Relaxed structures from a DFT study of interstitial O near the interface of amorphous HfO2 on amorphous Al2O3

They can include metastable forms and reference structures, such as a clean host or a free molecule. Learned potentials proposed many of the starting structures, and made any amorphous part.

A periodic cell (Al52Hf40O159), relaxed in r2SCAN:
251
Lattice="11 0 0 0 11 0 0 0 23.3476" pbc="T T T"
Al 3.316 7.166 0.033
O 2.773 2.849 0.078
O 0.742 4.537 0.147
Hf 0.045 6.569 0.226
Hf 1.2 9.514 0.371
O 9.677 3.082 0.5
O 3.773 5.456 0.534
O 2.41 0.184 0.568
Hf 4.684 2.347 0.593
O 7.126 7.262 0.625
Hf 8.185 1.836 0.812
Hf 4.513 10.036 0.959
O 10.073 8.252 1.143
Hf 8.075 8.948 1.089
O 1.744 7.612 1.18
O 4.434 7.83 1.336
O 8.61 10.983 1.489
O 7.482 4.976 1.58
O 0.933 1.912 1.736
O 6.324 9.852 1.759
Hf 5.373 5.856 1.856
O 5.085 3.781 2.035
O 10.189 5.672 2.02
O 4.431 1.086 2.068
Hf 0.077 3.786 2.149
O 0.872 9.858 2.378
O 7.068 1.775 2.632
O 3.417 9.919 2.635
Hf 2.334 0.71 2.785
O 1.648 4.413 3.05
Hf 2.905 7.99 3.069
Hf 10.674 8.293 3.145
O 8.436 9.021 3.162
Hf 8.43 5.265 3.328
O 3.924 6.278 3.339
Hf 7.388 10.894 3.361
O 9.545 3.489 3.528
O 6.607 6.469 3.492
Hf 5.296 2.639 3.742
O 1.198 7.152 3.71
O 3.462 1.849 4.147
O 9.413 6.955 4.195
O 7.092 3.976 4.36
O 8.955 0.551 4.497
O 1.256 0.844 4.471
Hf 2.59 5.172 4.615
O 4.498 4.232 4.656
Hf 7.454 7.939 4.738
O 6.338 9.753 4.701
O 3.199 8.54 4.953
O 10.771 9.137 4.968
Hf 8.4 2.512 5.057
O 6.452 1.567 5.184
Hf 10.754 0.084 5.492
O 1.889 3.524 5.578
Hf 5.701 5.569 5.66
O 7.731 6.068 5.777
O 5.744 7.598 5.864
Hf 4.622 9.292 6.018
O 4.165 0.272 6.076
Hf 2.611 1.634 6.111
O 10.036 5.084 6.131
O 1.308 6.057 6.059
Hf 10.508 7.183 6.097
O 10.274 2.077 6.181
O 8.572 8.624 6.219
O 3.796 5.886 6.475
O 1.405 0.019 6.844
O 8.093 3.174 6.915
O 4.323 2.815 7.008
Hf 0.623 4.14 7.022
Hf 5.638 1.239 7.202
O 0.897 8.212 7.324
O 9.893 10.62 7.415
O 7.718 0.821 7.529
O 6.258 5.009 7.531
Hf 8.406 5.111 7.492
Hf 7.911 9.835 7.593
Hf 2.537 6.963 7.668
O 5.869 10.116 7.679
O 1.582 2.434 7.84
O 3.682 8.706 7.838
O 9.572 6.931 7.864
Hf 9.418 1.798 8.086
O 10.056 3.808 8.422
O 1.478 5.345 8.414
Hf 0.636 9.938 8.375
Hf 4.857 4.033 8.628
O 3.851 0.788 8.656
O 5.989 2.362 8.928
O 4.1 5.905 9.296
O 10.981 0.82 9.373
O 8.388 9.245 9.38
Hf 4.269 9.93 9.419
O 8.364 5.481 9.545
Hf 2.2 1.661 9.613
O 3.162 3.521 9.692
O 2.115 10.345 9.755
O 2.218 7.321 9.934
Hf 9.424 7.332 9.871
O 10.982 8.683 9.927
O 8.844 2.183 9.996
O 5.785 8.454 10.005
Hf 2.162 5.24 10.302
O 5.849 10.948 10.409
Hf 9.572 4.051 10.518
O 0.765 3.785 10.552
O 5.603 3.991 10.785
Hf 5.599 1.897 10.878
Hf 4.529 7.137 10.861
O 10.529 6.049 11.006
Hf 7.234 9.604 11.066
O 3.714 1.498 11.237
O 3.638 8.959 11.234
Hf 10.177 0.841 11.292
Hf 1.519 8.893 11.357
O 8.367 7.867 11.497
O 1.275 1.447 11.584
O 8.232 0.273 11.767
O 8.242 4.433 12.043
Al 6.509 4.754 12.047
O 3.203 5.952 12.007
O 6.132 6.496 12.017
O 10.153 2.691 12.119
O 10.967 10.114 12.1
Al 0.86 3.172 12.219
Al 2.737 1.212 12.718
O 6.465 2.082 12.699
Al 10.74 6.274 12.768
O 1.11 7.45 12.831
Al 7.474 7.325 12.972
O 6.818 9.091 12.996
O 0.632 4.771 13.091
O 2.124 10.449 13.189
Al 8.113 1.329 13.327
O 2.243 2.915 13.342
O 4.241 0.645 13.642
O 9.063 6.334 13.56
Al 2.738 6.609 13.624
O 9.808 0.717 13.688
O 6.577 4.598 13.841
Al 0.334 10.664 13.858
Al 8.365 4.536 13.963
O 3.535 8.197 13.988
Al 5.617 1.547 14.194
Al 3.57 10.014 14.243
O 8.625 2.803 14.294
O 7.015 0.475 14.527
O 4.36 5.872 14.476
Al 1.52 4.082 14.659
O 6.749 7.29 14.732
Al 6.835 9.71 14.662
O 0.87 1.195 14.859
Al 10.219 2.109 14.903
Al 4.894 7.536 15.008
Al 5.381 4.621 15.111
O 1.936 5.833 15.062
O 10.83 9.626 15.201
O 10.835 3.797 15.332
O 5.177 9.501 15.283
O 5.211 2.82 15.366
O 8.238 9.163 15.593
O 8.426 5.186 15.783
O 3.051 10.784 15.761
Al 8.22 7.279 15.862
Al 2.191 1.327 16.024
O 2.401 3.188 15.966
O 9.993 7.059 16.193
O 9.665 1.21 16.323
Al 9.344 10.406 16.322
Al 10.244 5.16 16.426
Al 0.059 8.441 16.493
O 4.331 7.362 16.676
Al 2.251 6.245 16.798
O 5.858 4.896 16.858
Al 4.361 10.293 16.968
Al 5.49 2.413 17.132
O 1.626 7.908 17.137
O 5.265 0.747 17.269
O 7.238 2.835 17.337
Al 7.641 4.638 17.316
O 0.723 5.473 17.349
Al 8.505 1.641 17.547
O 7.383 7.157 17.464
O 10.36 9.693 17.62
O 8.025 10.957 17.565
O 2.478 1.539 17.732
Al 2.531 3.386 17.749
Al 5.647 7.635 17.788
O 9.587 4.347 17.923
O 3.19 5.199 17.885
O 5.574 9.353 18.002
O 2.986 10.05 18.177
O 4.381 3.196 18.365
Al 4.908 5.018 18.418
Al 2.137 8.642 18.668
Al 6.959 10.185 18.68
O 1.2 3.532 18.963
Al 0.164 5.031 19.032
O 9.099 2.042 19.129
O 7.62 5.102 19.056
Al 2.732 0.488 19.231
O 5.358 6.613 19.16
Al 10.728 10.376 19.223
Al 8.018 6.934 19.253
O 9.74 6.844 19.479
O 7.706 8.806 19.501
O 0.9 0.619 19.564
Al 8.829 3.83 19.589
O 0.696 8.974 19.652
O 3.066 7.891 19.93
O 1.111 6.255 19.954
O 6.807 0.295 20.094
Al 1.062 2.286 20.216
O 5.344 4.462 20.22
O 2.817 1.966 20.274
Al 3.934 3.295 20.301
Al 10.998 7.554 20.434
O 9.497 10.779 20.392
O 10.286 4.226 20.535
O 3.818 10.57 20.509
Al 8.29 1.273 20.551
Al 2.666 6.311 20.783
O 5.45 1.981 20.898
O 7.904 3.069 20.925
Al 5.73 6.09 20.972
O 7.29 6.952 21.003
O 2.913 4.549 21.106
Al 3.982 8.838 21.146
Al 5.351 0.134 21.235
Al 7.293 8.686 21.212
O 5.692 9.315 21.571
Al 6.405 3.495 21.672
O 4.328 6.964 21.716
O 0.522 2.422 21.921
O 4.632 2.775 21.872
O 0.054 8.092 22.144
Al 9.572 10.612 22.135
O 8.496 0.989 22.321
Al 10.379 3.877 22.34
O 6.401 5.104 22.409
O 1.945 6.373 22.44
O 8.411 9.299 22.436
O 9.445 5.551 22.713
O 3.127 8.976 22.788
Al 2.503 4.574 22.918
O 0.086 10.96 22.913
O 5.086 0.458 22.976
Al 1.341 1.578 23.339
O 6.615 2.668 23.297
Al 7.782 5.739 23.322

A periodic cell (Al52Hf40O159, charge +2), relaxed in r2SCAN:
251
Lattice="11 0 0 0 11 0 0 0 23.3476" pbc="T T T"
Al 3.304 7.098 0.113
O 0.77 4.467 0.167
Hf 0.06 6.502 0.279
Hf 1.216 9.454 0.332
Hf 4.681 2.244 0.489
O 2.45 0.106 0.556
O 9.656 3.034 0.555
O 3.773 5.389 0.555
O 7.153 7.218 0.6
Hf 8.13 1.822 0.833
Hf 8.071 8.9 1.096
Hf 4.512 9.952 1.059
O 1.751 7.559 1.2
O 10.04 8.16 1.169
O 4.434 7.761 1.406
O 8.575 10.958 1.461
O 7.464 4.922 1.596
O 1.006 1.897 1.666
O 6.318 9.758 1.84
Hf 5.358 5.761 1.895
O 4.397 1.072 2.041
O 5.048 3.69 1.984
O 10.174 5.568 2.005
Hf 0.066 3.703 2.17
O 0.867 9.843 2.331
O 7.027 1.723 2.628
O 3.426 9.873 2.746
Hf 2.315 0.667 2.765
O 1.646 4.381 3.037
Hf 2.879 7.937 3.146
Hf 10.638 8.354 3.159
O 8.446 9.017 3.182
Hf 8.443 5.232 3.341
O 3.896 6.22 3.372
Hf 7.367 10.852 3.386
O 6.6 6.423 3.497
O 9.537 3.441 3.555
Hf 5.266 2.568 3.696
O 1.126 7.173 3.715
O 3.434 1.802 4.129
O 9.411 6.94 4.173
O 1.216 0.811 4.439
O 7.071 3.939 4.353
O 8.938 0.529 4.502
O 4.507 4.183 4.62
Hf 2.596 5.058 4.602
Hf 7.457 7.899 4.744
O 6.33 9.702 4.728
O 10.749 9.142 5.002
Hf 8.367 2.482 5.067
O 3.183 8.364 5.07
O 6.431 1.521 5.176
Hf 10.725 0.089 5.5
O 1.83 3.454 5.551
Hf 5.751 5.502 5.624
O 7.763 6.005 5.738
O 5.722 7.511 5.855
O 1.387 6.035 6.04
Hf 4.632 9.245 6.031
O 4.142 0.208 6.066
Hf 2.593 1.582 6.076
O 10.079 5.087 6.132
Hf 10.547 7.166 6.083
O 10.266 2.058 6.199
O 8.546 8.591 6.236
O 3.863 5.587 6.684
O 1.397 10.999 6.837
O 4.254 2.754 6.889
O 8.103 3.166 6.913
Hf 0.626 4.111 7.03
Hf 5.603 1.216 7.211
O 0.908 8.195 7.321
O 9.883 10.613 7.43
O 6.309 5 7.531
Hf 8.432 5.101 7.501
O 7.684 0.818 7.57
Hf 2.56 6.938 7.639
Hf 7.912 9.824 7.604
O 5.861 10.081 7.677
O 1.6 2.414 7.838
O 9.591 6.923 7.859
O 3.704 8.663 7.864
Hf 9.396 1.791 8.094
O 10.053 3.805 8.425
Hf 4.674 4.139 8.37
O 1.475 5.339 8.409
Hf 0.651 9.932 8.363
O 3.873 0.775 8.653
O 5.876 2.502 8.829
O 4 6.005 9.3
O 10.99 0.816 9.37
O 8.402 9.24 9.389
Hf 4.31 9.912 9.424
Hf 2.212 1.658 9.618
O 8.37 5.492 9.559
O 3.172 3.551 9.679
O 2.131 10.341 9.759
Hf 9.399 7.319 9.874
O 1.994 7.357 9.88
O 10.98 8.684 9.949
O 8.841 2.191 10.009
O 5.835 8.464 10.025
Hf 2.118 5.257 10.312
O 5.875 0.001 10.392
O 0.768 3.771 10.543
Hf 9.574 4.054 10.531
Hf 5.557 2.015 10.781
O 5.562 4.077 10.847
Hf 4.678 7.071 10.889
O 10.545 6.048 11.001
Hf 7.256 9.653 11.083
O 3.71 1.504 11.221
O 3.639 8.833 11.164
Hf 10.19 0.86 11.288
Hf 1.523 8.923 11.372
O 8.408 7.908 11.526
O 1.28 1.45 11.587
O 8.266 0.285 11.776
O 3.191 6.046 11.963
O 10.167 2.706 12.133
O 8.275 4.447 12.075
Al 6.54 4.73 12.097
O 6.216 6.493 12.068
O 10.976 10.128 12.095
Al 0.874 3.179 12.22
O 6.468 2.106 12.633
Al 2.745 1.232 12.706
Al 10.744 6.3 12.762
O 1.106 7.485 12.835
Al 7.523 7.362 13.001
O 6.814 9.112 13.005
O 0.671 4.808 13.07
O 2.142 10.45 13.186
Al 8.122 1.358 13.312
O 2.274 2.952 13.315
O 9.089 6.355 13.584
Al 2.729 6.679 13.6
O 4.225 0.68 13.662
O 9.81 0.724 13.697
O 6.596 4.591 13.886
Al 0.338 10.68 13.857
Al 8.386 4.556 13.99
O 3.556 8.236 13.986
Al 5.625 1.592 14.134
O 8.643 2.822 14.303
Al 3.583 10.046 14.275
O 4.37 5.893 14.448
O 7.006 0.516 14.507
Al 1.55 4.162 14.627
Al 6.827 9.757 14.664
O 0.892 1.242 14.796
O 6.76 7.302 14.75
Al 10.233 2.131 14.894
Al 4.91 7.56 14.999
Al 5.36 4.62 15.114
O 1.955 5.923 15.058
O 10.861 9.656 15.222
O 10.869 3.837 15.33
O 5.183 9.516 15.316
O 5.215 2.811 15.371
O 8.237 9.193 15.581
O 8.453 5.206 15.805
O 3.061 10.827 15.797
Al 2.234 1.421 15.907
O 2.478 3.284 15.893
Al 8.221 7.325 15.88
O 9.996 7.098 16.22
O 9.682 1.219 16.316
Al 9.348 10.419 16.313
Al 10.273 5.203 16.414
Al 0.086 8.47 16.519
O 4.281 7.349 16.666
Al 2.371 6.368 16.786
O 5.839 4.904 16.864
Al 4.333 10.35 17.039
Al 5.513 2.408 17.131
O 1.663 8 17.216
O 7.257 2.866 17.32
Al 7.613 4.67 17.295
O 0.769 5.597 17.319
O 5.318 0.743 17.351
Al 8.505 1.649 17.523
O 7.36 7.174 17.475
O 2.382 1.65 17.612
O 10.313 9.674 17.63
O 8.015 10.972 17.577
Al 2.542 3.475 17.687
Al 5.605 7.619 17.806
O 3.213 5.22 17.866
O 9.665 4.413 17.958
O 5.503 9.336 18.061
O 2.958 10.192 18.304
O 4.381 3.171 18.376
Al 4.902 4.977 18.441
Al 6.89 10.245 18.683
Al 2.133 8.739 18.774
O 1.197 3.665 18.865
O 7.651 5.118 19.038
Al 0.139 5.184 18.991
Al 2.319 0.674 19.059
O 9.085 2.056 19.106
O 5.322 6.571 19.171
Al 8.06 6.968 19.23
Al 10.592 10.411 19.214
O 0.566 0.858 19.357
O 9.799 6.798 19.505
O 7.739 8.864 19.472
Al 8.838 3.823 19.565
O 0.645 9.065 19.703
O 1.148 6.29 19.984
O 3.072 7.948 20.014
O 6.731 0.419 20.09
O 2.581 2.12 20.139
Al 0.721 2.51 20.163
O 5.374 4.398 20.247
Al 3.967 3.196 20.348
O 9.421 10.792 20.44
Al 8.276 1.287 20.537
O 10.375 4.043 20.519
Al 0.036 7.589 20.483
Al 2.712 6.293 20.808
O 3.892 10.516 20.768
O 2.559 10.952 20.819
O 7.862 3.056 20.875
O 7.316 6.968 20.945
Al 5.787 6.053 20.961
O 3.009 4.518 21.125
Al 7.345 8.7 21.185
Al 4.102 8.698 21.275
Al 5.444 0.3 21.362
O 5.035 2.173 21.369
O 5.753 9.357 21.493
Al 6.373 3.458 21.633
O 4.386 6.911 21.739
O 0.464 2.361 21.945
O 0.108 8.062 22.198
Al 9.535 10.651 22.191
O 8.435 1.014 22.327
Al 10.382 3.812 22.41
O 6.439 5.074 22.376
O 1.972 6.314 22.456
O 8.431 9.285 22.451
O 9.466 5.475 22.696
Al 2.522 4.518 22.908
O 3.194 8.896 22.853
O 0.087 10.928 22.925
O 5.25 0.35 23.111
O 2.841 2.744 23.203
Al 1.361 1.482 23.269
O 6.58 2.704 23.283
Al 7.799 5.674 23.345

A periodic cell (Al52Hf40O159, charge +2), relaxed in r2SCAN:
251
Lattice="11 0 0 0 11 0 0 0 23.3476" pbc="T T T"
O 0.781 4.467 0.145
Al 7.83 5.705 0.053
Al 3.311 7.094 0.068
Hf 0.074 6.509 0.3
Hf 1.192 9.458 0.353
O 2.422 0.113 0.524
Hf 4.672 2.28 0.476
O 3.794 5.376 0.491
O 9.657 3.064 0.55
O 7.166 7.236 0.645
Hf 8.119 1.872 0.861
Hf 4.514 9.975 1.044
Hf 8.068 8.932 1.099
O 1.769 7.553 1.162
O 10.058 8.206 1.157
O 4.436 7.773 1.358
O 8.583 10.989 1.416
O 0.991 1.911 1.64
O 7.47 4.918 1.617
O 6.313 9.781 1.848
Hf 5.342 5.781 1.899
O 4.362 1.1 2.011
O 5.032 3.71 1.983
O 10.189 5.591 2.008
Hf 0.075 3.721 2.188
O 0.874 9.842 2.342
O 6.999 1.73 2.616
O 3.419 9.899 2.701
Hf 2.312 0.696 2.754
O 1.641 4.389 3.057
Hf 2.871 7.961 3.113
Hf 10.625 8.359 3.173
O 8.441 9.042 3.178
O 3.875 6.236 3.332
Hf 8.423 5.232 3.369
Hf 7.356 10.874 3.408
O 6.584 6.435 3.496
O 9.533 3.445 3.551
Hf 5.26 2.599 3.701
O 1.13 7.183 3.688
O 3.445 1.81 4.133
O 9.396 6.945 4.173
O 1.214 0.859 4.427
O 7.074 3.94 4.356
O 8.945 0.554 4.484
O 4.497 4.203 4.631
Hf 2.588 5.119 4.637
Hf 7.435 7.908 4.739
O 6.338 9.729 4.745
O 3.174 8.454 5.004
O 10.744 9.161 4.993
Hf 8.367 2.494 5.085
O 6.438 1.52 5.153
Hf 10.737 0.111 5.491
O 1.865 3.484 5.572
Hf 5.691 5.53 5.67
O 7.724 6.024 5.755
O 5.729 7.56 5.862
O 1.293 6.034 6.04
Hf 4.608 9.257 6.037
O 4.159 0.238 6.057
Hf 2.607 1.607 6.096
O 10.017 5.061 6.125
Hf 10.489 7.158 6.088
O 10.254 2.08 6.209
O 8.557 8.578 6.224
O 3.786 5.822 6.493
O 1.396 0.01 6.815
O 8.056 3.16 6.935
O 4.313 2.798 6.996
Hf 0.598 4.105 7.02
Hf 5.616 1.216 7.2
O 0.874 8.197 7.306
O 9.871 10.614 7.407
O 7.692 0.807 7.521
Hf 8.393 5.096 7.505
O 6.249 5.005 7.551
Hf 2.507 6.946 7.647
Hf 7.898 9.817 7.579
O 5.853 10.085 7.684
O 1.584 2.412 7.832
O 9.565 6.9 7.864
O 3.678 8.672 7.853
Hf 9.379 1.794 8.105
Hf 0.618 9.93 8.341
O 10.029 3.804 8.432
O 1.492 5.301 8.391
O 3.854 0.753 8.617
Hf 4.827 4.025 8.62
O 5.962 2.363 8.93
O 4.091 5.897 9.325
O 10.96 0.817 9.357
O 8.365 9.24 9.371
Hf 4.286 9.906 9.415
Hf 2.229 1.636 9.577
O 8.339 5.475 9.563
O 3.14 3.513 9.706
O 2.106 10.332 9.729
O 2.118 7.301 9.882
Hf 9.39 7.339 9.86
O 10.937 8.716 9.908
O 8.818 2.194 10.022
O 5.803 8.446 10.03
Hf 2.145 5.254 10.294
O 5.873 10.948 10.392
Hf 9.544 4.065 10.537
O 0.704 3.846 10.559
O 5.604 3.986 10.824
Hf 5.649 1.897 10.883
Hf 4.576 7.106 10.873
O 10.476 6.09 11.025
Hf 7.248 9.619 11.076
O 3.759 1.464 11.196
O 3.618 8.909 11.197
Hf 10.205 0.834 11.269
Hf 1.507 8.878 11.279
O 1.301 1.475 11.538
O 8.355 7.878 11.508
O 8.278 0.26 11.795
O 3.177 6.021 12.014
O 8.246 4.459 12.114
Al 6.498 4.73 12.106
O 6.135 6.479 12.076
O 0.016 10.147 12.106
O 10.157 2.659 12.157
Al 0.854 3.185 12.192
Al 2.764 1.249 12.665
O 6.528 2.083 12.717
Al 10.699 6.335 12.768
O 1.081 7.507 12.824
Al 7.471 7.348 12.982
O 6.806 9.106 13.015
O 0.599 4.823 13.071
O 2.175 10.509 13.234
O 2.283 2.995 13.256
Al 8.165 1.314 13.356
O 4.27 0.724 13.643
O 9.042 6.404 13.627
Al 2.682 6.744 13.585
O 9.812 0.671 13.795
O 6.545 4.547 13.912
Al 0.389 10.685 13.855
Al 8.345 4.527 14.004
O 3.564 8.264 14.016
Al 5.683 1.562 14.206
O 8.659 2.803 14.346
Al 3.613 10.099 14.278
Al 1.535 4.249 14.545
O 4.353 5.865 14.524
O 7.044 0.467 14.563
O 0.947 1.294 14.748
Al 6.857 9.699 14.688
O 6.746 7.34 14.766
Al 10.277 2.131 14.891
O 1.907 6.011 15.047
Al 4.898 7.524 15
Al 5.317 4.559 15.165
O 10.932 9.659 15.243
O 10.896 3.829 15.34
O 5.19 9.538 15.357
O 5.275 2.723 15.501
O 8.285 9.19 15.625
O 3.188 0.003 15.815
Al 2.344 1.606 15.761
O 2.532 3.454 15.784
O 8.459 5.2 15.804
Al 8.265 7.292 15.841
O 10.051 7.038 16.252
Al 9.412 10.447 16.318
O 9.836 1.255 16.384
Al 10.302 5.176 16.419
Al 0.108 8.438 16.506
O 4.247 7.335 16.675
Al 2.492 6.38 16.757
O 5.853 4.87 16.892
Al 4.407 10.35 17.013
Al 5.634 2.362 17.27
Al 7.623 4.74 17.321
O 0.896 5.331 17.311
O 1.649 7.928 17.251
O 7.37 7.157 17.444
O 5.504 0.652 17.51
O 2.253 1.897 17.477
O 7.385 2.888 17.484
Al 2.075 3.756 17.55
Al 8.707 1.729 17.607
O 10.332 9.62 17.631
O 8.149 0.072 17.655
Al 5.604 7.585 17.801
O 3.235 5.161 17.893
O 9.643 4.459 17.982
O 5.481 9.297 18.058
O 2.912 10.229 18.253
O 4.57 3.089 18.513
Al 4.918 4.911 18.478
Al 6.815 10.382 18.579
Al 2.187 0.742 18.704
Al 2.122 8.743 18.76
O 1.08 3.549 19.039
Al 0.117 5.143 19.056
O 7.615 5.215 19.063
O 9.362 2.136 19.242
O 5.287 6.551 19.154
Al 8.074 7.07 19.208
Al 10.541 10.321 19.231
O 0.562 0.768 19.301
O 7.732 8.968 19.39
O 9.809 6.848 19.498
Al 8.738 3.943 19.602
O 0.67 9.065 19.74
O 1.166 6.286 19.942
Al 0.149 2.419 20.029
O 3.08 7.976 19.983
O 6.752 0.455 20.092
O 2.901 1.656 20.079
Al 4.039 3.159 20.306
O 5.368 4.451 20.325
Al 0.061 7.575 20.503
O 9.436 10.827 20.474
Al 8.27 1.302 20.561
O 10.228 4.162 20.575
O 7.74 3.027 20.746
Al 2.745 6.258 20.756
O 3.866 10.718 20.804
Al 5.82 6.106 20.948
O 7.298 7.086 20.893
O 2.977 4.436 21.045
O 2.805 0.63 21.096
Al 7.317 8.815 21.103
Al 4.057 8.732 21.26
Al 5.483 0.352 21.378
O 5.051 2.216 21.436
O 5.69 9.418 21.404
Al 6.364 3.518 21.66
O 4.385 6.932 21.708
O 0.384 2.348 21.837
O 0.114 8.057 22.205
Al 9.499 10.694 22.242
O 8.437 1.09 22.328
Al 10.384 3.852 22.429
O 6.534 5.144 22.35
O 1.991 6.294 22.397
O 8.362 9.346 22.434
O 9.477 5.519 22.727
Al 2.521 4.505 22.849
O 3.17 8.917 22.82
O 0.082 10.943 22.913
O 5.302 0.377 23.126
Al 1.319 1.494 23.235
O 2.81 2.734 23.164
O 6.589 2.772 23.3
